{"compound": "MgZnGeS4", "space_group": "I-4", "method": "r²SCAN", "formation energy from the elements [eV/atom]": -0.92}
{"compound": "TaCs2F4", "space_group": "Fmmm, orthorhombic", "method": "LDA", "formation energy from the elements [eV/atom]": -2.52}
{"compound": "infinite-layer CuBaO2", "method": "BLYP", "formation energy from the elements [eV/atom]": -1.81}
{"compound": "NiZn3Ru4P4", "space_group": "P-43m, cubic", "method": "r²SCAN", "formation energy from the elements [eV/atom]": -0.23}
{"compound": "MoSi2", "space_group": "P4/mmm, tetragonal", "method": "RPA@PBEsol", "remark": "doubtful: it includes the strain energy of another functional's geometry", "formation energy from the elements [eV/atom]": -0.03, "observed": "MoSi2 (I4/mmm): formation enthalpy -31.48 kcal/mol, or -0.455 eV/atom (298 K)"}
{"compound": "AgRhMg4", "space_group": "P4/mmm, tetragonal", "method": "HSE06", "formation energy from the elements [eV/atom]": -0.34}
{"compound": "Al2ZnNiSr", "space_group": "I4mm, tetragonal", "method": "SCAN", "remark": "doubtful: it includes the strain energy of another functional's geometry", "formation energy from the elements [eV/atom]": -0.36}
{"compound": "Hf5Zn", "space_group": "P-62m", "method": "optB86b-vdW", "formation energy from the elements [eV/atom]": 0.00}